Simulation summary

We ran r2SCAN+rVV10 on a BaTiO3/BaSnO3 superlattice (perovskite structure, (111) orientation) (1 and 1 cation planes in turn, stress-free, space group Fm-3m) (remark: not checked against measurements) and found that its effective coordination number of Sn is 6, its largest displacement of Sn from its ideal site is 0.00 Å, its mean bond length of Ti is 1.977 Å, its shortest bond of Ti is 1.977 Å, its effective coordination number of Ti is 6 and its largest displacement of Ti from its ideal site is 0.00 Å. When HfO2 (Pca2₁) doped with Sn at 6.25% of the cation sublattice (clamped to the polar phase's (001) plane at -2% biaxial strain, in its own lowest orientation, one quasi-random Hf30Sn2O64 cell) is calculated with r2SCAN+rVV10, the effective coordination number of Sn is 6.5, the mean bond length of Sn is 2.113 Å, the effective coordination number of Hf is 6.8, the mean bond length of Hf is 2.130 Å, the effective coordination number of O is 3.4 and the mean bond length of O is 2.128 Å. We ran r2SCAN+rVV10 on antipolar orthorhombic (Pbca) ZrO2 with Sn on 6.25% of the cation sites (clamped to the polar phase's (001) plane at 0% biaxial strain, in its own lowest orientation, one quasi-random Zr30Sn2O64 cell) and found that its effective coordination number of Sn is 6.9, its mean bond length of Sn is 2.131 Å, its effective coordination number of Zr is 6.8, its mean bond length of Zr is 2.150 Å, its effective coordination number of O is 3.5 and its mean bond length of O is 2.146 Å.